Ni$_{12}$Y$_{2}$P$_{7}$ (P$\bar{6}$, no. 174)
functional: r²SCAN
real part of the dielectric function at 633 nm: -0.04
imaginary permittivity ε″ at 633 nm: 15

K2TeCl5 (Cmcm)
functional: r2SCAN+rVV10
real part of the dielectric function at 633 nm: 2.0
imaginary permittivity ε″ at 633 nm: 0.11

Mg5In (P-62m)
functional: r²SCAN
real part of the dielectric function at 633 nm: -34
imaginary permittivity ε″ at 633 nm: 13

AlPtHf (P$\bar{6}$2c, no. 190)
functional: r²SCAN
real part of the dielectric function at 633 nm: 5.4
imaginary permittivity ε″ at 633 nm: 27